Calculated properties

At the SG4 level, TiNb$_2$Mo (1 1 0) (Fm-3m) (d$_{slab}$ = 6.8 Å) shows a work function of 4.51 eV.

At the optB88-vdW level, La$_3$PtCu (0 1 0) (C2/m) (d$_{slab}$ = 8.1 Å) shows a work function of 3.12 eV.

According to HSE03, the (010) surface of Ru3Pt2Ni (Cm) (6.8 Å film) (remark: doubtful) has a work function of 4.59 eV.

At the PBEsol level, a (100) slab of Y$_2$Zn$_2$Al (thickness t ≈ 10 Å (ordered-cell indices), Gd substitution at the outermost Y sites) shows a work function of 2.96 eV.